Simulation summary

1. triclinic Hf2ON2 (P1): r2SCAN formation energy from the elements -2.47 eV per atom
2. CaAg6Ga2 (P4/mmm): r2SCAN reflectivity for light of wavelength 450 nm 66 %, reflectivity for light of wavelength 550 nm 76 %, reflectivity for light of wavelength 633 nm 79 %, reflectivity for light of wavelength 650 nm 79 %
3. monoclinic MnTi5N6 (C2/m): r2SCAN (remark: metallic, and in good metals electrons carry most of the heat) Pugh's ductility index (B/G) 1.50, longitudinal sound velocity v_L 9.68 km/s, transverse elastic wave velocity v_t 5.75 km/s, average elastic wave velocity v_m 6.37 km/s, θ_Debye 893 K, κ_min 2.6 W m-1 K-1
4. cubic TiPdPb (F-43m): r2SCAN shifted to the HSE06 gap α_direct at λ = 589 nm 94 per μm, limiting efficiency of a 0.5-micrometre-thick solar cell based on the direct absorption spectrum 8.2 %